Simulation summary

Within DFT-HSE06, a chlorine substitutional on oxygen (ClO) in monoclinic ZrO₂ (space group No. 14) (charge 0, spin 1/2, on the O site with 3 Zr at a mean 2.09 Å, about C1 symmetry, nucleus: Zr with 7 O at 2.06 to 2.30 Å, 5.58 Å from the atom with the most spin) (remark: hardly checked against measurements for such a metal; much of the isotropic part may be the PAW potential's error; the isotropic part is numerically unsure by about 3 MHz; the orbital term is left out, and may be large; the isotropic part lacks core polarization) is found to have a smallest-magnitude principal value of the ⁹¹Zr hyperfine tensor of -4.49 MHz, a zirconium-91 principal hyperfine coupling (intermediate in magnitude) of -5.24 MHz and an A(⁹¹Zr) principal value (largest in magnitude) of -5.57 MHz.